Simulation summary

- CuAl2O4 (copper aluminate) [P1, #1]: r2SCAN+U electron occupation of the 3d subshell per copper atom 9.2, Cu 3d-band center vs. VBM (occupied states) -3.95 eV, electron occupation of the 3p subshell per aluminum atom 0.7, Al 3p-band center vs. VBM (occupied states) -5.32 eV, electron occupation of the 2p subshell per oxygen atom 5.2, O 2p-band center vs. VBM (occupied states) -4.21 eV
- Ca2Ga3 [Fdd2, #43]: DFT-r2SCAN electron occupation of the 4s subshell per gallium atom 1.3, Ga 4s-band center vs. E_F (occupied states) -5.95 eV, electron occupation of the 4p subshell per gallium atom 2.6, Ga 4p-band center vs. E_F (occupied states) -2.32 eV
- Ca2Ni2Ge3 [Cmcm, #63]: DFT-r2SCAN electron occupation of the 3d subshell per nickel atom 8.9, Ni 3d-band center vs. E_F (occupied states) -1.62 eV, electron occupation of the 4s subshell per germanium atom 1.5, Ge 4s-band center vs. E_F (occupied states) -8.69 eV, electron occupation of the 4p subshell per germanium atom 3.4, Ge 4p-band center vs. E_F (occupied states) -2.79 eV
- C6H12ClNO3 [P21]: r2SCAN+rVV10 electron occupation of the 2p subshell per nitrogen atom 3.9, N 2p-band center vs. VBM (occupied states) -7.20 eV, electron occupation of the 3p subshell per chlorine atom 5.7, Cl 3p-band center vs. VBM (occupied states) -0.35 eV
- Sr2ScPt3As4 [P-4m2]: DFT-r2SCAN electron occupation of the 4p subshell per arsenic atom 3.9, As 4p-band center vs. E_F (occupied states) -3.82 eV
- SrNiAs [I41md, #109]: DFT-r2SCAN electron occupation of the 3d subshell per nickel atom 9.0, Ni 3d-band center vs. E_F (occupied states) -1.42 eV, electron occupation of the 4s subshell per arsenic atom 1.7, As 4s-band center vs. E_F (occupied states) -10.91 eV, electron occupation of the 4p subshell per arsenic atom 4.4, As 4p-band center vs. E_F (occupied states) -2.95 eV
- Pb5SnSe6 [C2/m, #12]: r2SCAN+rVV10 electron occupation of the 4p subshell per selenium atom 4.6, Se 4p-band center vs. VBM (occupied states) -2.83 eV
- Cu8Al2Ge [C2/m, #12]: DFT-r2SCAN electron occupation of the 4p subshell per germanium atom 3.5, Ge 4p-band center vs. E_F (occupied states) -4.29 eV
- BeP2 (beryllium diphosphide) [P21/c, #14]: DFT-r2SCAN electron occupation of the 3p subshell per phosphorus atom 3.4, P 3p-band center vs. VBM (occupied states) -3.74 eV
- YMgPd4Ga2 [P4/mmm, #123]: DFT-r2SCAN electron occupation of the 4p subshell per gallium atom 2.4, Ga 4p-band center vs. E_F (occupied states) -3.11 eV
- Sr2IrSnN [P4/mmm, #123]: DFT-r2SCAN electron occupation of the 2p subshell per nitrogen atom 4.2, N 2p-band center vs. E_F (occupied states) -4.86 eV
- Nb4MnRu5 [C2/m, #12]: DFT-r2SCAN electron occupation of the 4d subshell per niobium atom 4.1, Nb 4d-band center vs. E_F (occupied states) -3.20 eV, electron occupation of the 3d subshell per manganese atom 5.7, Mn 3d-band center vs. E_F (occupied states) -2.55 eV, electron occupation of the 4d subshell per ruthenium atom 7.3, Ru 4d-band center vs. E_F (occupied states) -3.05 eV